We ran HSE06 hybrid DFT on the point defect Ta_Nb (15-fold site) in Zn7Nb6 [R-3m] (on 1 of 24 sublattice sites) and found that its substitution energy E_sub is -0.02 eV.
When Sb substituting for P (site 2 of 2) in Ta5As2P3 [P-6m2] (1 in 9) is calculated with HSE06 hybrid DFT (remark: doubtful: it includes the strain energy of another functional's geometry), the substitution energy E_sub is 2.86 eV.